First-principles data

* monoclinic HfO2 (P21/c), H_i–F_O pair, charge -1, spin 1/2, on the O site with 3 Hf at a mean 2.08 Å, about C1 symmetry, nucleus: Hf with 6 O at 2.10 to 2.20 Å and 1 F at 2.19 Å, with the most spin: HSE06 hybrid DFT (remark: hardly checked against measurements for such a metal; this charge is never the stable one; the orbital term is left out, and may be large; the isotropic part lacks core polarization) ¹⁷⁷Hf A-tensor eigenvalue of smallest magnitude 5.15 MHz, ¹⁷⁷Hf A-tensor eigenvalue of intermediate magnitude -13.9 MHz, hafnium-177 hyperfine interaction tensor eigenvalue farthest from zero -16.7 MHz